Calculated properties

Compound  System  Functional  Remark  Result
a-In–Ga–Zn–O with cation ratio In:Ga:Zn = 1:2:1  In atom (bonded to 5 O; to 6 O without the defect; 2.52 Å from the defect) at an O vacancy (charge +2; the missing O was bonded to 1 In, 2 Ga and 1 Zn; nearest metals Ga at 2.4 Å, Zn at 2.5 Å, In at 2.5 Å, Ga at 2.8 Å and Ga at 3.6 Å)  LAK on r2SCAN geometries  such values missed their lab check, which had only other elements; a learned potential made the glass  ¹¹⁵In NMR quadrupolar coupling parameter C_Q 264 MHz
amorphous InGaZnO4 cooled from the melt at 270 K/ps  In atom (bonded to 5 O and 1 H; to 6 O without the defect; 2.11 Å from the defect) at an O vacancy holding one H (charge +1; as H on metal; the missing O was bonded to 2 In and 2 Zn; nearest metals Zn at 2.0 Å, Zn at 2.0 Å, In at 2.1 Å, Zn at 3.2 Å and Ga at 3.3 Å)  HSE06 on r2SCAN geometries  such values missed their lab check, which had only other elements; a learned potential made the glass; includes a lasting rearrangement of the glass; the sign means little, as η is near 1  ¹¹⁵In NMR quadrupolar coupling parameter C_Q -259 MHz
glassy In2O3  In atom (with a share of the trapped electrons; neighbours O at 2.14, 2.22, 2.23, 2.25 and 2.32 Å; nearest metal In at 2.94 Å; 2.48 Å from the defect) at interstitial H (charge -1; as a hydroxyl; nearest metals In at 2.5 Å, In at 2.5 Å, In at 2.6 Å, In at 2.8 Å and In at 2.8 Å)  HSE06 on r2SCAN geometries  such values missed their lab check, which had only other elements; a learned potential made the glass; it may ionize in a larger cell; metals trap two of the electrons, and in HSE06 such forms are almost never as stable as charge +1; includes a lasting rearrangement of the glass  ¹¹⁵In NMR quadrupolar coupling parameter C_Q 205 MHz; asymmetry parameter of the nuclear quadrupole interaction 0.09
a-In–Ga–Zn–O with cation ratio In:Ga:Zn = 3:1:2  In atom (bonded to 6 O at 2.12 to 2.27 Å), quenched sample no. 7, free of defects  r2SCAN with semicore states  such values missed their lab check, which had only other elements; a learned potential made the glass; the sign means little, as η is near 1  ¹¹⁵In NMR quadrupolar coupling parameter C_Q -132 MHz
indium gallium oxide (amorphous, 1 In per 1 Ga)  In atom (bonded to 6 O at 2.10 to 2.28 Å), quenched sample no. 1, free of defects  r2SCAN with semicore states  such values missed their lab check, which had only other elements; a learned potential made the glass  ¹¹⁵In NMR quadrupolar coupling parameter C_Q 112 MHz
amorphous In-Zn oxide (In:Zn = 5:1)  In atom (bonded to 6 O; 3.87 Å from the defect) at an O vacancy (charge 0; the missing O was bonded to 3 In and 1 Zn; nearest metals In at 1.8 Å, Zn at 2.4 Å, In at 2.6 Å, In at 2.7 Å and In at 3.0 Å)  LAK on r2SCAN geometries  such values missed their lab check, which had only other elements; a learned potential made the glass; it may ionize in a larger cell  ¹¹⁵In NMR quadrupolar coupling parameter C_Q 228 MHz
indium zinc oxide (amorphous, 1 In per 1 Zn)  In atom (bonded to 5 O and 1 H; to 6 O without the defect; 1.95 Å from the defect) at an O vacancy holding one H (charge -1; as H on metal; the missing O was bonded to 3 In and 1 Zn; nearest metals In at 1.7 Å, In at 2.3 Å, In at 2.5 Å, In at 2.5 Å and Zn at 3.5 Å)  LAK on r2SCAN geometries  such values missed their lab check, which had only other elements; a learned potential made the glass; it may ionize in a larger cell; metals trap two of the electrons, and in HSE06 such forms are almost never as stable as charge +1  ¹¹⁵In NMR quadrupolar coupling parameter C_Q 111 MHz
indium zinc oxide (amorphous, 2 In per 1 Zn)  In atom (bonded to 6 O; 2.85 Å from the defect) at interstitial H (charge +1; as a hydroxyl; nearest metals Zn at 2.7 Å, In at 2.7 Å, In at 2.9 Å, Zn at 3.0 Å and In at 3.2 Å)  HSE06 on r2SCAN geometries  such values missed their lab check, which had only other elements; a learned potential made the glass  ¹¹⁵In NMR quadrupolar coupling parameter C_Q 204 MHz